DFT results

With r²SCAN+U, we obtain for BeCr12GeO21 [R-3] a density of 5.09 g/cm³ and a signed distance to the hull of all other phases (positive above) of 53 meV per atom.
With r2SCAN, we obtain for Ho5Tl3 [P63/mcm] a V/N of 28.4 Å³/atom.